Calculated properties

bare Ru(0001) versus amorphous Si3N4 with 4.3 NH2 and 4.3 NH per nm², initial uptake of bis(ethylcyclopentadienyl)ruthenium after the inhibitor iodoethane (100 Pa; a full layer wherever it stays), precursor at 10 Pa by transition-state theory on optB88-vdW//r²SCAN+rVV10 (no better than guessing on published processes) (remark: r2SCAN+rVV10 missed its lab check on sticking probabilities; first steps on ideal surfaces, not a film's selectivity; one patch of a glass that a learned potential made; the slab has a lower form; this approach missed its lab check on selectivity; uptake on Ru(0001) is rough; uptake on Si3N4 is rough) => log10 of the uptake rate on Ru(0001) over that on Si3N4 (150 °C) 12.2, log10 of the uptake rate on Ru(0001) over that on Si3N4 (250 °C) 9.8, log10 of the uptake rate on Ru(0001) over that on Si3N4 (350 °C) 8.2